crystal & space group & case & theory & remark & result \\
\hline
the reaction Co(tmeda)Cl2* → Co(CH3N(CH2)CH2CH2N(CH3)CH3)Cl2* + H* on Si-terminated CoSi2(111) precovered with 8.1 Cl per nm² & - & 1.49 nm² cell, tmeda: tetramethylethylenediamine & rev-vdW-DF2 & the barrier may be far too high, as the path may not begin at the reactant's lowest pose; the surface itself rearranges & C-H separation at the saddle point for the dissociating bond 1.53 Å; transition-state imaginary-mode wavenumber with immobile slab atoms, sign dropped 981 cm^-1; total net Bader charge of the adsorbed species in the TS geometry 0.26 e; ZPE correction to the forward barrier -0.13 eV \\
gaseous Nb(iPr)Cl4 & - & name: tetrachloro(isopropyl)niobium & G0W0@ωB97X-D3(BJ)//ωB97X-D3(BJ) & not checked against measurements & vertical ionization energy from occupied level 1 (counted from the HOMO, degenerate levels as one) 10.1 eV; vertical ionization energy from occupied level 2 (counted from the HOMO, degenerate levels as one) 11.0 eV; vertical ionization energy from occupied level 3 (counted from the HOMO, degenerate levels as one) 11.4 eV; vertical ionization energy from occupied level 4 (counted from the HOMO, degenerate levels as one) 12.0 eV; vertical ionization energy from occupied level 5 (counted from the HOMO, degenerate levels as one) 12.2 eV; vertical ionization energy from occupied level 6 (counted from the HOMO, degenerate levels as one) 12.8 eV \\
an O vacancy in amorphous In-Si oxide (In:Si = 14:1) & - & - & DD-PBE0 & a learned potential made the glass; not checked against measurements; leaves out sites that trap nothing; some of its traps are shallow in r2SCAN, and may ionise in a larger cell & std. dev. of the charge-state transition level ε(+2/0) over sites 0.48 eV; site-to-site standard deviation of the +2/0 thermodynamic transition level, allowing any energy-lowering hop in each charge state 0.33 eV; site-to-site spread (SD) of the +2/0 CTL, both charge states held at one site 0.31 eV \\
CH4 on fluorine-treated MgO(111), bridging F density 13.1 nm⁻² & - & undissociated, 1.09 molecules/nm² & r2SCAN+rVV10 & - & sum of the net atomic Bader charges over the adsorbate 0.01 e; adsorption-induced vacuum level shift 0.00 eV \\
HfO2 & Pca21 & W on Hf's site, net spin 3 μB at charge -1 and 2 μB at charge -2 & r2SCAN + one-dimensional multiphonon theory with HSE06 coupling & one charge is never the lowest (negative U); from an extrapolated curve; such values missed their lab check badly, and real capture can be far faster & σ_n(T = 300 K) for direct multiphonon capture of an electron at a defect of charge -1 2.1e-17 cm² \\
HfSiO4 & I41/amd & B on Si's site next to Si on Hf's site, charge 0, spin 1/2, about C1 symmetry, nucleus: O with 1 Si at 1.59 Å and 1 Hf at 2.00 Å, 2.12 Å from the atom with the most spin & DD-PBE0 on HSE06 geometries & a lower, rearranged state exists & a_iso(¹⁷O) -81.5 MHz; anisotropic part b of the ¹⁷O hyperfine interaction (A∥ = a_iso + 2b) -40.4 MHz; ¹⁷O nuclear quadrupole coupling e²Qq/h 3.69 MHz; spin density integrated over the atom's Voronoi cell 0.233 electrons \\
monoclinic ZrO2 & P2_1/c, no. 14 & Nb_Zr–Mg_Zr complex, charge -1, atom: O with 1 Nb at 1.85 Å, 1 Mg at 2.11 Å and 1 Zr at 2.22 Å, 1.9 Å from the defect & r2SCAN & - & O Bader charge q (ground state) -1.19 e; Bader charge difference Δq of O (defective minus pristine crystal) 0.11 e \\
amorphous mixed oxide of indium, gallium and zinc in the atomic proportions 3:2:1 & - & O atom (bonded to 2 In and 1 Ga; 3.46 Å from the defect) at interstitial H (charge -1; as a hydroxyl; nearest metals Ga at 2.3 Å, In at 2.3 Å, In at 2.6 Å, In at 2.9 Å and Ga at 2.9 Å) & LAK on r2SCAN geometries & such values missed their lab check; a learned potential made the glass; it may ionize in a larger cell; metals trap two of the electrons, and in HSE06 such forms are almost never as stable as charge +1 & NQCC C_Q for ¹⁷O 4.49 MHz \\